First-principles data

Compound & Case & Functional & Remark & E$_{seg}$^FS, interstitial solute from bulk CuAl$_2$ to the TaN fracture surface (negative = bound) [eV] \\
\hline
interstitial C at the metastable form of the coincidence interface of Al-terminated θ-CuAl2(001) with N-terminated WC-type TaN(0001) & solute coverage 1 atom per 1.08 nm², 3:15 coincidence cell, 15° rotation, TaN strained 0.1% and -3.7% & r2SCAN meta-GGA & not checked against measurements; an idealized interface, with no sites tried inside the TaN; the clean interface may be only metastable; a lower structure may exist; the fracture surfaces are metastable; a lower, rearranged form isn't counted; the conductor would break within itself first & -0.29 \\